formula  case  functional  remark  quadrupole coupling C_Q of ¹¹⁵In [MHz]
amorphous 3:2:1 indium-gallium-zinc oxide  In atom (bonded to 5 O at 2.11 to 2.17 Å), defect-free quenched configuration #8  HSE06 on r2SCAN geometries  such values missed their lab check, which had only other elements; a learned potential made the glass  220